Calculated properties

Crystal  Symmetry  Case  Theory  Remark  Result
monoclinic AlNiF$_5$  #12  +1.6% biaxial strain in the (001) plane  DFT-PBEsol  -  a 7.161 Å; lattice parameter b 7.357 Å; lattice constant c 3.556 Å; ρ$_{calc}$ 3.689 g/cm3; mean distance to the closest neighbouring atom 1.821 Å; minimum first-shell coordination distance d$_{min}$ of Al 1.778 Å
trigonal Zn$_6$HgMgS$_8$  #156  -  PBE+D3(BJ)  -  m$_e$* 0.19 m_e
orthorhombic PdS$_2$  -  -  rev-vdW-DF2  doubtful: it relaxed to a cell whose proportions differ from the given one's by over 8%  mean density of states in a window of roughly ±0.4 eV centred on E$_F$ 0.322 states/eV per atom
cubic SnNiRhMn  #216  at 15 GPa  DFT-PBEsol  -  V/N 13.3 Å³ per atom
rhombohedral Ga$_3$ScCdMgO$_8$  #160  -  DFT-PBEsol  -  m$_e$* 0.27 m_e
orthorhombic TiSnBa$_2$O$_6$  #38  -1% biaxial strain in the (001) plane  DFT-PBEsol  -  d$_{max}$ from Ti to its first coordination shell 1.933 Å; strain perpendicular to the (001) plane 0.637 %
orthorhombic Na$_6$SiTe  #47  -  DFT-PBEsol  -  calculated E$_g$ 0.00 eV
tetragonal K$_4$HI$_3$  #123  -  PBE+D3  -  calculated E$_g$ 3.43 eV
cubic ZrO$_2$  -  at 16 GPa  DFT (r2SCAN)  -  wavenumber of the lowest-lying optical phonon at the Brillouin zone centre (negative if imaginary) 303.3 1/cm
rhombohedral ordered Ge$_{1.5}$Si$_{1.5}$N$_4$  #146  -  DFT-PBE  -  elastic stiffness c33 451.8 GPa; elastic stiffness c44 107.0 GPa; Poisson's ratio (Voigt–Reuss–Hill average) 0.264; hardness (Vickers, empirical estimate) 18.44 GPa; longitudinal sound speed in the polycrystalline material 9.083 km/s; polycrystalline transverse sound velocity 5.146 km/s
Ga3AlO6  Cm  -0.5% biaxial strain in the (100) plane  MACE-MPA-0 (machine-learned potential)  -  strain energy per atom 0.395 meV per atom; avg. in-plane stress (+ = tension) -1.205 GPa
Zr$_2$TeS$_2$Se  -  2D slab, on the lattice of Sn2TeS2Se  MS2  -  electron affinity χ 5.07 eV
trigonal SnPb$_2$Se$_3$  #164  -  MACE-MPA-0 (machine-learned potential)  without LO-TO splitting  highest optical phonon frequency at Γ 162 1/cm
trigonal Ge$_2$SbScTe$_5$  #156  -  vdW-DF-C09  -  m$_e$* 0.23 m_e
tetragonal RuNbSr$_2$O$_6$  #87  -  DFT-PBEsol  -  ρ$_{calc}$ 6.258 g/cm3; mean distance to the closest neighbouring atom 2.109 Å; a 5.572 Å; lattice constant c 7.951 Å; average distance from the Nb site to its 6 nearest neighbors 1.976 Å
trigonal ordered In$_{0.25}$Ga$_{0.75}$Te  #156  -  r²SCAN+D3(BJ)  -  E$_{form}$ -0.41 eV per atom